Computed values

r²SCAN run on tetragonal CaWMnP₂ in I4̄m2, +2% uniaxial strain along [100], other dimensions held finished: N(E) within ~0.2 eV of EF = 0.521 states/eV per atom, spin polarization near EF = -0.20 %, maximum atom-resolved spin moment = 3.231 μ_B
HSE06 run on tetragonal Li₄OBr₂ in I4/mmm finished: lattice parameter a = 3.906 angstrom, cell parameter along the c axis = 13.74 angstrom, mass per unit volume = 3.225 g/cm^3, mean nearest-neighbor separation = 2.156 angstrom, shortest Li nearest-neighbour distance = 1.883 angstrom, longest Li–X distance (X = first-shell neighbor) = 1.953 angstrom
PBEsol run on tetragonal Pd₈Li in I4/mmm finished: mean atomic volume = 14 Å3/atom
LDA run on In2TaNbO8 in P2 finished: electron effective mass = 1.14 mₑ
r²SCAN run on monoclinic In₅AlP₄Sb₂ in Pm finished: mass per unit volume = 4.827 g/cm^3, mean nearest-neighbor separation = 2.543 angstrom, lattice parameter a = 7.417 angstrom, cell length b = 4.285 angstrom, cell parameter along the c axis = 10.48 angstrom, lattice angle β of the conventional cell = 90.03 degrees
LDA run on tetragonal Nb₂TaAl in P4/mmm (remark: doubtful: it includes the strain energy of another functional's geometry) finished: formation energy per atom = -0.1 eV atom⁻¹
PBEsol run on Ag5Au2 in C2/m, +2% biaxial strain in the (100) plane, other dimensions held finished: calculated band gap = 0.0 eV
HSEsol run on SiGe4C3 in I-42m finished: calculated Eg^dir = 1.003 eV